{"formula": "HfTeH2", "sg": "R3m", "case": "(11-20) surface, 7.1 Å film", "xc": "MS0", "specific surface energy [J/m²]": 0.59}
{"formula": "Be3ZnO4", "sg": "I-42m", "case": "(100) surface, 4.0 Å film", "xc": "MACE-MPA-0 (machine-learned potential)", "specific surface energy [J/m²]": 2.57}
{"formula": "rhombohedral NiMnLa2O6", "sg": "R-3", "case": "Co on the Ni site, 1/4 substitution", "xc": "PBEsol", "total spin magnetic moment of the cell [μ_B]": 21, "largest local magnetic moment (spin contribution) [μ_B]": 2.648}
{"formula": "Al4BaO7", "sg": "P63/m", "xc": "LDA", "electron band mass [m0]": 0.46}
{"formula": "InSbTe3", "sg": "Pnma", "case": "nanosheet, 4-layer slab", "xc": "rVV10", "E_vac − E_VBM [eV]": 5.08}
{"formula": "cubic calcium metasilicate perovskite", "case": "Be on the Si site, 1/7 substitution", "xc": "r²SCAN", "unit-cell parameter a [Å]": 3.582, "average of the 6 shortest interatomic distances from the doping site [Å]": 1.857, "relative change in volume per atom [%]": 0.954}
{"formula": "Y6AlTe2", "sg": "P-62m", "case": "(10-10) surface, 21.3 Å film", "xc": "HSE06", "remark": "doubtful: it includes the strain energy of another functional's geometry", "specific surface energy [J/m²]": 0.64}
{"formula": "MnMoTa2", "sg": "P4/mmm", "case": "(110) face, d_slab = 8.8 Å", "xc": "HSEsol", "computed E_gap [eV]": 0.00}